Calculated properties

Compound; Case; Method; Remark; Transition level above valence band of 4H-SiC (0/-1) [eV]
polar-face SiO2/4H-SiC structure with one Si atom near the interface replaced by As; 2.5 Å into the amorphous SiO2 from interface 2, the C face, (000-1), of 4H-SiC against SiO2, at a site bonded to 1 C + 3 O; HISS; "one site in one model; the same calculation in HSE06 missed its lab check"; 2.68